DFT results

Q: What does PBEsol on rescaled r2SCAN geometries give for a helium interstitial (He_i) in ruthenium oxide (P4_2/mnm) (at 1 bar He, assuming no compound formation) (remark: not checked against measurements; run without spin, though r2SCAN would give the crystal moments)?
A: The log10 of the helium solubility (atoms per host atom) at 100 °C is -35.4, the log10 of the helium solubility (atoms per host atom) at 400 °C is -22.5 and the log10 of the helium solubility (atoms per host atom) at 800 °C is -16.5.

Task: estimate the r2SCAN+rVV10 on rescaled r2SCAN geometries result for a helium interstitial (He_i) in pentatitanium trisilicide (P6_3/mcm) (at 1 bar He, assuming no compound formation) (remark: not checked against measurements).
Answer: log10 of the helium solubility (atoms per host atom) at 100 °C -37.7, log10 of the helium solubility (atoms per host atom) at 400 °C -24.0 and log10 of the helium solubility (atoms per host atom) at 800 °C -17.6